When gaseous AlHPh (name: hydrido(phenyl)aluminium) is calculated with binary-encounter-Bethe (BEB) theory on Hartree-Fock orbitals with an ωB97M-V threshold (remark: this method missed its lab check), the σ_max (total electron-impact ionization) is 16.4 Å². When a Ga atom (with a share of the trapped electrons; neighbours O at 1.85, 1.95, 1.95 and 2.12 Å; nearest metal In at 2.74 Å; 1.94 Å from the defect) at an O vacancy with one H 2.4 Å away (charge -1; as H on metal; the missing O was bonded to 2 In, 1 Ga and 1 Zn; the metals nearest to the vacant site are In at 1.7 Å, Ga at 1.9 Å, Zn at 2.3 Å, In at 2.6 Å and Zn at 3.4 Å) in amorphous In-Ga-Zn oxide (In:Ga:Zn = 1:3:6) is calculated with r²SCAN (remark: such values missed their lab check; a learned potential made the glass; it may ionize in a larger cell; metals trap two of the electrons, and in HSE06 such forms are almost never as stable as charge +1), the ⁷¹Ga C_Q is -11.7 MHz and the EFG asymmetry parameter η is 0.45. When a Zn atom (neighbours O at 1.96, 1.96, 1.96 and 2.03 Å; nearest metal In at 3.07 Å; 2.4 Å from the defect) at interstitial H (charge +1; as a hydroxyl; nearest metals Zn at 2.4 Å, In at 2.6 Å, In at 2.7 Å, In at 2.8 Å and Zn at 2.8 Å) in amorphous In-Zn oxide (In:Zn = 5:1) is calculated with LAK ΔSCF on r²SCAN geometries (remark: not checked against measurements; a learned potential made the glass; without the cell's charged background, about 0.2 eV higher per unit of positive charge), the core-electron binding energy shift ΔCEBE of Zn 2p from the Zn mean in the defect-free film is 0.29 eV. When Pd migration by the vacancy mechanism in IrAl [Pm-3m] (on Al's site, paired with a vacancy of Al) is calculated with RPBE on r²SCAN geometries (remark: the same calculation in r2SCAN missed its lab check; may not be converged with the cell's size), the activation energy of diffusion at a fixed vacancy concentration is 3.30 eV. We ran r²SCAN on C_Al in alpha-aluminium oxide (spin-polarized, total moment 1 μB at charge state +2 and 0 μB at charge state +1) (remark: from an extrapolated curve; such barriers missed their lab check, and real ones can be far lower) and found that its ΔEb for hole capture, q = +1 (classical, from potential energy curves along the configuration coordinate) is 0.20 eV and its Marcus barrier for valence-band hole capture by the +1 charge state is 0.22 eV. When Nb5B6 [Cmmm] (with the a axis shorter than b) is calculated with r²SCAN + SOC + Boltzmann transport (remark: the same calculation in r2SCAN missed its lab check), the phonon-limited electrical resistivity along a at 373 K is 15.3 uOhm cm, the ρb(373 K), phonon-limited is 17.0 uOhm cm, the phonon-limited electrical resistivity along c at 373 K is 19.3 uOhm cm and the directionally averaged electron-phonon resistivity at 373 K is 17.1 uOhm cm. When gaseous RhF2(OH) (name: difluoro(hydroxo)rhodium) is calculated with binary-encounter-Bethe (BEB) theory on G0W0 levels//ωB97X-D3(BJ) (remark: not checked against measurements), the σ_max (total electron-impact ionization) is 9.69 Å² and the incident electron energy at maximum ionization cross section is 101 eV. When hexafluorobutadiene adsorbed on W(110), with half a layer of O in threefold hollows (2×1) (adsorbed as the whole molecule, 0.88 per square nanometre) is calculated with r²SCAN+rVV10, the closest bonding distance of adsorbate F to surface W is 2.43 Å, the closest bonding distance of adsorbate C to surface W is 2.21 Å, the maximum change in C–C bond length upon adsorption is 0.182 Å and the largest change in C–F bond distance upon adsorption is 0.143 Å. We ran r²SCAN+rVV10 on a shorted capacitor of wurtzite Al0.67Sc0.33N (0001) between Ti-ended TiN(111) electrodes (8 cation planes thick, ordered alloy with zigzag chains of the rarer cation, rock-salt TiN strained to fit the film, abrupt single-domain model, with W in place of the metal of the electrode's first plane at its top interface, polarized toward the top interface, at the interface that the polarization points away from) (remark: not checked against measurements; the electrode is strained by up to 5.6%; an electrode reconstructed) and found that its density of atomic contacts across the interface between film-side Sc and electrode-side Ti is 14.5 per nm², its shortest Sc(film)–Ti(electrode) distance is 2.69 Å and its average length of interfacial contacts between Sc atoms of the film and Ti atoms of the electrode is 3.18 Å. We ran DD-r²SCAN on the Sn_In–V_In pair in bixbyite indium sesquioxide (In sites with 6 O ligands, mean bond length 2.18 Å, and 6 O ligands, mean bond length 2.19 Å, net spin moment 1 μB when the charge is -1 and 0 μB when it is -2, metastable geometry at charge -2) (remark: one charge is never the lowest (negative U); the host also self-traps holes; from an extrapolated curve; such barriers missed their lab check, and real ones can be far lower) and found that its ΔEb for hole capture, q = -2 (classical, from potential energy curves along the configuration coordinate) is 0.43 eV. When the substitutional Ni-P pair (both on Cu sites) in Cu (copper) [Fm-3m, #225] (108-site cell, d_pair = 3.61 Å, site-to-site distance 3.57 Å, 4 host neighbors in common) is calculated with PBEsol on rescaled r²SCAN geometries (remark: the same calculation in r2SCAN missed its lab check on indium's pairs in Cu and Ag; may not be converged with the k-mesh), the binding energy Eb (positive values indicate an attractive interaction) is -0.028 eV. When Mg_Mo point defect in suspended monolayer 2H-MoSe2 is calculated with rev-vdW-DF2 (remark: such values missed their lab check), the (-1/-2) level relative to the valence band maximum is 1.67 eV, the (-1/-2) level's depth below the conduction band minimum is -0.18 eV and the ε(-1/-2) − E_vac is -3.86 eV.